DFT results

A complex of a carbon dopant on an oxygen site and a calcium dopant on a zirconium site in monoclinic ZrO<sub>2</sub> (charge -1, spin 1/2, on the O site with 3 Zr at a mean 2.09 Å, about C1 symmetry, nucleus: Zr with 7 O at 2.05 to 2.27 Å, 3.13 Å from the atom with the most spin) was studied in PBEsol on HSE06 geometries, where its quadrupole coupling eQVzz/h of ⁹¹Zr equals -23.3 MHz and its net spin on the atom (in its Voronoi cell) equals 0.015 electrons.